Calculated properties

[r²SCAN on HSE06 geometries] 4H-SiC [P63mc], B on C's site next to vanadium (V, which isn't a vacancy) on Si's site, 4H polytype, charge -1, spin 1/2, on the quasi-cubic site of C and the quasi-cubic site of Si, about Cs symmetry, nucleus: Si with 3 C at 1.90 to 1.92 Å and 1 B at 1.92 Å, 3.21 Å from the atom with the most spin, mean of 2 alike (remark: a mean over unlike nuclei or directions; sensitive to the k-mesh): net spin on the atom (in its Voronoi cell) = 0.009 electrons
[r²SCAN+rVV10] Pt/o-ZrO₂/Pt stack in short circuit ((001)-oriented Pca2_1 film, (110)-oriented metal), 8 cation planes thick, fcc Pt strained to fit the film, abrupt single-domain model, polarization counted from cubic fluorite, polarized from bottom to top, with one O moved from the film's outermost layer into the electrode at the bottom interface, one per 80 Å², neutral cell, planes counted from the interface that the polarization points away from (remark: not checked against measurements; the electrode is strained by up to 5.3%; an electrode reconstructed; the defect may be spread over several sites): mean cation Bader charge in cation plane 7 = 2.68 e, mean cation Bader charge in cation plane 8 = 2.51 e